We ran r2SCAN on W (Pm-3n, no. 223) (A15 structure, (001)[110] shear, all other stress components relaxed) (remark: the structure may change to another form before the highest stress; past the first instability in r2SCAN) and found that its strain energy at 29.8% shear strain is 411.5 meV/atom, its strain energy at 31.5% shear strain is 449.1 meV/atom, its strain energy at 35% shear strain is 525.2 meV/atom, its strain energy at 38.5% shear strain is 605.2 meV/atom, its strain energy at 42% shear strain is 690.3 meV/atom and its strain energy at 43.8% shear strain is 734.5 meV/atom.